DFT results

Compound	Case	Functional	Remark	Result
clean tungsten (110) surface	reaction Hf(NMe2)4 → Hf(NMe2)3* + NMe2* (Hf(NMe2)4 = tetrakis(dimethylamido)hafnium) at a full inhibitor layer of diethyl disulfide (bound by Et2S2 → 2 C2H5S*; 2.7 per nm²), 1.48 nm² of surface per supercell	r2SCAN+rVV10	the inhibitors move aside, over an unknown barrier	Bader net atomic charge of the reacting W at the saddle point 0.42 e; Bader net atomic charge of the reacting Hf at the saddle point 2.37 e; Bader net atomic charge of the reacting N at the saddle point -1.18 e
bare Ru(0001)	reaction HfCl4 → HfCl3* + Cl* at a full inhibitor layer of 1,2-ethanedithiol (bound by ethanedithiol → C2H5S2* + ½ H2; 3.2 per nm²), less one molecule per cell,, 1.57 nm² cell, gas at 10 Pa	transition-state theory on r2SCAN+rVV10	not checked against measurements; from a constrained structure, not a true saddle; the product can fall back, so it assumes a further step that takes 1 s; with estimated vibrations	lg(r$_{net}$ / s⁻¹) per site, competing pathways excluded, T = 150 °C 2.0; lg(r$_{net}$ / s⁻¹) per site, competing pathways excluded, T = 250 °C 1.7; lg(r$_{net}$ / s⁻¹) per site, competing pathways excluded, T = 350 °C 1.5
amorphous SiO$_2$ with a methylated surface, used as a model of SiOCH, having 2.8 Si-CH$_3$ and 1.4 OH per square nanometer	reaction [C4H9O3P]H* + Ru(EtCp)(dmpd) → [C4H9O3P]Ru(EtCp)* + Hdmpd (Ru(EtCp)(dmpd) = (2,4-dimethylpentadienyl)(ethylcyclopentadienyl)ruthenium) at a full inhibitor layer of butylphosphonic acid (bound by BuPO3H2 + OH* → PC4H10O3* + H2O; 0.7 per nm²), at a gas pressure of 10 Pa, in a 1.45 nm² simulation cell	transition-state theory on HSE06-D3(BJ)//r2SCAN+rVV10	not checked against measurements; from a constrained structure, not a true saddle; one patch of a glass that a learned potential made; the slab may have a lower form; the top may be a constrained point on the way into the layer; with estimated vibrations	decadic logarithm of the rate coefficient in s⁻¹ for reaction out of the adsorbed state at 250 °C -2.7; log10(k$_{rev}$/s⁻¹) at 250 °C 4.5; log10 of the reaction probability at 250 °C -13.4
hydroxylated monoclinic HfO2(-111), with 2.3 terminal OH and 2.3 bridging OH per nm²	reaction O-H* + HfCl4 → O-HfCl3* + HCl at a full inhibitor layer of aniline (bound by aniline + OH* → C6H6N* + H2O; 4.6 per nm²), less one molecule per cell,, 1.31 nm² cell, gas at 10 Pa	transition-state theory on r2SCAN+rVV10	not checked against measurements; with estimated vibrations	lg(r$_{net}$ / s⁻¹) per site, competing pathways excluded, T = 150 °C -4.9; lg(r$_{net}$ / s⁻¹) per site, competing pathways excluded, T = 250 °C -4.2; lg(r$_{net}$ / s⁻¹) per site, competing pathways excluded, T = 350 °C -3.8
amorphous MoO3 with 4.1 OH per nm² (a model of molybdenum's native oxide), carrying the product of O-H* + MoO2(acac)2 → O-MoO2(acac)* + Hacac	reaction MoO2(acac)* + H2 → (MoO2(acac)·H2)* (with its H-H bond parted), at a gas pressure of 10 Pa, in a 1.46 nm² simulation cell	transition-state theory on HSE06-D3(BJ)//r2SCAN+rVV10	not checked against measurements; from a constrained structure, not a true saddle; one patch of a glass that a learned potential made; the precursor's own reaction is doubtful; with estimated vibrations	Arrhenius activation energy E$_a$ with the adsorbed state as initial state, T = 250 °C 1.80 eV; decadic logarithm of the rate coefficient in s⁻¹ for reaction out of the adsorbed state at 250 °C -6.1; log10(k$_{rev}$/s⁻¹) at 250 °C -10.1; log10 of the reaction probability at 250 °C -18.2
clean cobalt (0001) surface	reaction C4H7O* + H2O → butanal + OH* at a full inhibitor layer of butanal (bound by butanal → C4H7O* + ½ H2; 6.1 per nm²), at a gas pressure of 10 Pa, in a 1.47 nm² simulation cell	transition-state theory on rev-vdW-DF2//r2SCAN+rVV10	r2SCAN+rVV10 missed its lab check on layers' densities and losses; a higher saddle may lie on the way	log10(k$_{rev}$/s⁻¹) at 250 °C 9.5; log10 of the reaction probability at 250 °C -16.2
a-Al$_2$O$_3$ with an OH site density of 7.2 sites/nm²	reaction C8H11O3Si* + H2 → C8H12O3Si + H* at a full inhibitor layer of trimethoxy(phenyl)silane (bound by SiPh(OMe)3 + H* → SiC8H11O2* + CH4O; 1.8 per nm²), 1.11 nm² of surface per supercell	optB88-vdW//r2SCAN+rVV10	r2SCAN+rVV10 missed its lab check on layers' densities and losses; crowded by its periodic images; one patch of a glass that a learned potential made; the slab has a lower form	reaction barrier from the adsorbed state 1.97 eV; TS energy relative to separated reactants 1.85 eV
clean (100)-oriented TiN surface	MoO2Cl2 adsorbed on a full inhibitor layer of iodoethane (bound by EtI → C2H5* + I*; 1.7 per nm²), 1.78 nm² of surface per supercell	optB88-vdW//r2SCAN+rVV10	not checked against measurements	E$_{ads}$ of the molecule (negative = bound) -3.35 eV
clean molybdenum (110) surface	reaction Mo(CO)6 → Mo(CO)5* + CO* at a full inhibitor layer of acetic acid (bound by AcOH → C2H3O* + O* + ½ H2; 3.9 per nm²), less one molecule per cell,, at a gas pressure of 10 Pa, in a 1.54 nm² simulation cell	transition-state theory on rev-vdW-DF2//r2SCAN+rVV10	not checked against measurements; from a constrained structure, not a true saddle; no saddle was found; the product can fall back, so it assumes a further step that takes 1 s; with estimated vibrations	lg(r$_{net}$ / s⁻¹) per site, competing pathways excluded, T = 150 °C 3.1; lg(r$_{net}$ / s⁻¹) per site, competing pathways excluded, T = 250 °C -0.4; lg(r$_{net}$ / s⁻¹) per site, competing pathways excluded, T = 350 °C -2.8
clean copper (111) surface	reaction Ru(tmm)(CO)3 → Ru(tmm)(CO)2* + CO* (Ru(tmm)(CO)3 = tricarbonyl(trimethylenemethane)ruthenium) at a full inhibitor layer of pivalic acid (bound by tBuCOOH → C5H9O2* + ½ H2; 3.4 per nm²), at a gas pressure of 10 Pa, in a 1.48 nm² simulation cell	transition-state theory on rev-vdW-DF2//r2SCAN+rVV10	not checked against measurements; an unconfirmed saddle; the inhibitors move aside, over an unknown barrier; with estimated vibrations	decadic logarithm of the rate coefficient in s⁻¹ for reaction out of the adsorbed state at 250 °C -13.5; log10(k$_{rev}$/s⁻¹) at 250 °C 2.1; log10 of forward reaction events per site per second at 250 °C, disregarding the reverse reaction -24.1
Si(110), with one H on each top Si atom	reaction MoCl5 → MoCl5* (in which the surface's Si-Si bond parts), 1.25 nm² cell, gas at 10 Pa	transition-state theory on HSE06-D3(BJ)//r2SCAN+rVV10	r2SCAN+rVV10 missed its lab check on sticking probabilities; its electronic state is in doubt; the product can fall back, so it assumes a further step that takes 1 s; with estimated vibrations	lg(r$_{net}$ / s⁻¹) per site, competing pathways excluded, T = 150 °C -9.6; lg(r$_{net}$ / s⁻¹) per site, competing pathways excluded, T = 250 °C -10.4; lg(r$_{net}$ / s⁻¹) per site, competing pathways excluded, T = 350 °C -10.9; lg(r$_{net}$ / s⁻¹) per site, competing pathways excluded, T = 450 °C -11.3
a-Si$_3$N$_4$ with 4.3 NH$_2$/nm² and 4.3 NH/nm²	bis(N,N'-diisopropylacetamidinato)cobalt adsorbed, 2.33 nm² of surface per supercell	transition-state theory on optB88-vdW//r2SCAN+rVV10	not checked against measurements; one patch of a glass that a learned potential made; the slab has a lower form	Arrhenius desorption activation energy of the intact molecule at 250 °C 1.42 eV; base-10 logarithm of the rate constant for desorption of the intact molecule in s⁻¹ at 150 °C 2.4; base-10 logarithm of the rate constant for desorption of the intact molecule in s⁻¹ at 250 °C 5.6; base-10 logarithm of the rate constant for desorption of the intact molecule in s⁻¹ at 350 °C 7.8; base-10 logarithm of the rate constant for desorption of the intact molecule in s⁻¹ at 450 °C 9.4
a-WO$_3$ with 4.1 OH/nm² (W native oxide model)	reaction O-H* + Ru(PhEt)(Et-chd) → O-Ru(PhEt)(Et-chd·H)* (Ru(PhEt)(Et-chd) = (1-ethyl-1,4-cyclohexadiene)(ethylbenzene)ruthenium), at a gas pressure of 10 Pa, in a 1.46 nm² simulation cell	transition-state theory on optB88-vdW//r2SCAN+rVV10	r2SCAN+rVV10 missed its lab check on sticking probabilities; a higher saddle may lie on the way; a lower path may exist; an electron probably moves on adsorption; an upper limit; crowded by its periodic images; one patch of a glass that a learned potential made; the adsorbed molecule is an ion; with estimated vibrations	decadic logarithm of the rate coefficient in s⁻¹ for reaction out of the adsorbed state at 250 °C 0.7
clean (100)-oriented TiC surface	(cyclopentadienyl)tris(dimethylamido)hafnium adsorbed, at a gas pressure of 10 Pa, in a 1.21 nm² simulation cell	transition-state theory on optB88-vdW//r2SCAN+rVV10	not checked against measurements	log10 of the equilibrium fractional coverage of the molecular (non-dissociated) precursor state at 250 °C, ignoring its reactions -4.9
clean platinum (111) surface	H2O adsorbed on a full inhibitor layer of butanal (bound by butanal → C4H7O* + ½ H2; 5.4 per nm²), 1.67 nm² of surface per supercell	RPBE//r2SCAN+rVV10	r2SCAN+rVV10 missed its lab check on layers' densities and losses	E$_{ads}$ of the molecule (negative = bound) 0.54 eV
amorphous RuO$_2$ film on Ru(0001) bearing 3.8 OH/nm² (model of the native oxide on Ru)	reaction Mo(NtBu)2(NMe2)2 → Mo(NtBu)2(NMe2)* + NMe2* (Mo(NtBu)2(NMe2)2 = bis(tert-butylimido)bis(dimethylamido)molybdenum), 1.57 nm² of surface per supercell	rev-vdW-DF2//r2SCAN+rVV10	r2SCAN+rVV10 missed its lab check on barriers; includes a change of the surface's moments; its electronic state is in doubt; one patch of a glass that a learned potential made	reaction barrier from the adsorbed state 1.87 eV
clean C54-TiSi$_2$(001) surface	reaction Hf(NMe2)4 → Hf(NMe2)3* + NMe2* (Hf(NMe2)4 = tetrakis(dimethylamido)hafnium) at a full inhibitor layer of ethanol (bound by EtOH → C2H5O* + H*; 5.1 per nm²), at a gas pressure of 10 Pa, in a 1.57 nm² simulation cell	transition-state theory on r2SCAN+rVV10	not checked against measurements; from a constrained structure, not a true saddle; the final products' energy is unknown; the inhibitors move aside, over an unknown barrier; the slab has a lower form; with estimated vibrations	lg(r$_{net}$ / s⁻¹) per site, competing pathways excluded, T = 150 °C -31.4; lg(r$_{net}$ / s⁻¹) per site, competing pathways excluded, T = 250 °C -26.8; lg(r$_{net}$ / s⁻¹) per site, competing pathways excluded, T = 350 °C -23.6